Simulation summary

NH2* dissociation to NH* and H* on Mo/Si-terminated t-MoSi2(110); RPBE//rev-vdW-DF2 (remark: a much lower path may exist); barrier height from the adsorbed reactant to the transition state: 1.25 eV
OH⁻-induced splitting of the Si–Si linkage in SiH2(SiH3)-SiH3 (a molecular model of silicon) in water with N(CH3)4⁺ present, 3 further explicit waters, etchant at 1 mol/L, its parts already together, associative path; ωB97M-V/SMD//B3LYP-D4 (remark: this method missed its lab check; no saddle was found, so a constrained structure stands in for it); Gibbs energy change from the separated reactants to transition state 2 (Si–Si bond scission) at 25 °C: 44.5 kJ/mol
Ge(NMe2)4 adsorbed on hydroxylated α-Al2O3(0001), with 15.3 bridging OH per nm², coverage 0.73 per nm², intact; r2SCAN+rVV10; net Bader charge of the adsorbate: 0.03 e; shift in the local vacuum level above the surface upon adsorption: -0.26 eV
the gas-phase reaction Ag(hfac)(PF3) → Ag(hfac) + PF3, hfac: hexafluoroacetylacetonato; ωB97M(2)//PBE0-D3(BJ) (remark: not checked against measurements); BDE at 298 K: 102.2 kJ/mol